DFT results

Sm3SbO7 (Cmcm) was studied in r²SCAN, where its elastic constant C11 equals 253 GPa, its elastic constant C12 equals 102 GPa, its elastic constant C13 equals 103 GPa, its elastic constant C22 equals 284 GPa, its elastic constant C23 equals 122 GPa and its elastic constant C33 equals 300 GPa.
C6H14Cl4N4 (Pnnm) was studied in r2SCAN+rVV10 shifted to the HSE06 gap, where its absorption threshold for vertical transitions at α = 1 μm⁻¹ equals 4.98 eV, its calculated absorption edge offset above E_g equals 0.02 eV, its absorption threshold for vertical transitions at α = 10 μm⁻¹ equals 5.15 eV, its α at 589 nm (direct transitions only) equals 0.00 per μm and its ideal PCE at 0.5 μm absorber thickness (direct transitions only) equals 0.0 %.